- one Ne atom on free-standing monolayer 1H-MoSe2 with one Se vacancy in the upper face, at the transition state for passing through: HSE06-D3(BJ) on r2SCAN+rVV10 geometries (remark: bonds of the sheet break open; new bonds form within the sheet) m_opp,max within the PAW sphere 0.93 μB, largest on-site moment in the PAW sphere, magnitude 0.93 μB, calculated gap between the highest occupied and lowest unoccupied states at Γ for a sheet supercell of 80 atoms 1.04 eV